First-principles data

We ran r²SCAN on the (114) face of K2NiF4-type dicalcium silicate and found that its specific surface energy is 1.11 J/m².
We ran r²SCAN on the (001) face of orthorhombic VCo₂B₄ [Immm] (spin-restricted) and found that its specific surface energy is 2.80 J/m².
When the (001) surface of HfTeSe [P21/m] is calculated with r2SCAN+rVV10, the specific surface energy is 0.15 J/m².
When the (301) face of tetragonal Pb₅Bi₃ [I4/mcm] is calculated with r2SCAN+rVV10, the specific surface energy is 0.48 J/m².
When the (103) surface of Fe4CoSi [P4/mmm] is calculated with r²SCAN, the specific surface energy is 2.36 J/m².
We ran r²SCAN on the (111) surface of NiPtAl2 [P4/mmm] (no spin) and found that its specific surface energy is 1.59 J/m².
When the (105) surface of Lu5Pd2Bi [I4/mcm] is calculated with r²SCAN, the specific surface energy is 1.10 J/m².
When the (010) face of orthorhombic ZrNiH₃ [Cmcm] (spin-restricted) is calculated with r²SCAN, the specific surface energy is 1.27 J/m².
We ran r²SCAN on the (0001) face of rhombohedral Y₂AuZn₁₆ [R3m] and found that its specific surface energy is 1.14 J/m².
We ran r²SCAN on the (011̄) face of triclinic BiGa₃₁O₄₈ [P1] and found that its specific surface energy is 1.17 J/m².
When the (001) surface of HfGeO4 [I41/a] is calculated with r2SCAN+rVV10, the specific surface energy is 1.44 J/m².
We ran r²SCAN on the (331) face of half-Heusler ZrCoSb (spin-restricted) (remark: may be polar) and found that its specific surface energy is 1.99 J/m².
We ran r2SCAN+D4 on the (0001) surface of Sb4S3 [R-3m] and found that its specific surface energy is 0.15 J/m².
We ran r²SCAN on the (100) face of cubic Ir₂BeAl [Fm3̄m] and found that its specific surface energy is 2.86 J/m².
We ran r2SCAN+U on the (110) face of orthorhombic nickel tellurite (NiTeO₃) [Pnma] and found that its specific surface energy is 0.61 J/m².
When the (10-10) surface of Sc2InS [P63/mmc] is calculated with r2SCAN+rVV10, the specific surface energy is 1.08 J/m².
We ran r²SCAN on the (021) face of orthorhombic K₃Au₄ [Cmcm] and found that its specific surface energy is 0.32 J/m².
When the (112) face of orthorhombic LaInS₃ [Pnma] is calculated with r²SCAN, the specific surface energy is 0.59 J/m².
We ran r²SCAN on the (101̄) face of monoclinic TaPt₃ [P2₁/m] and found that its specific surface energy is 2.10 J/m².
When the (100) face of tetragonal V₃Si₂ [P4/mbm] is calculated with PBEsol, the specific surface energy is 2.57 J/m².
We ran r2SCAN+rVV10 on the (001) face of tetragonal Na₂Ga₇Ge [P4̄m2] and found that its specific surface energy is 0.95 J/m².
When the (001) face of tetragonal ordered MgPd₅Sb₀.₈₇₅P₀.₁₂₅ [I4/mmm] is calculated with r²SCAN, the specific surface energy is 1.38 J/m².
When the (102) face of tetragonal AgHg₂InTe₄ [I4̄2m] is calculated with r²SCAN, the specific surface energy is 0.23 J/m².
When the (311) face of cubic ScZrOs₂ [Fm3̄m] is calculated with r²SCAN, the specific surface energy is 2.49 J/m².